Calculated properties

[r2SCAN] InGaZnO4 in a low-density amorphous state at 4.75 g/cm³, 10 non-hydroxyl O atoms (those within 4 Å of the defect) at interstitial H (charge +1; as a hydroxyl; nearest metals Zn at 2.6 Å, In at 2.6 Å, In at 2.7 Å, Ga at 3.3 Å and Ga at 3.6 Å) (remark: not checked against measurements; a learned potential made the glass; includes a lasting rearrangement of the glass; without the cell's charged background, about 0.2 eV higher per unit of positive charge): average initial-state O 1s core-level binding energy shift relative to the same atoms in the defect-free structure = 0.09 eV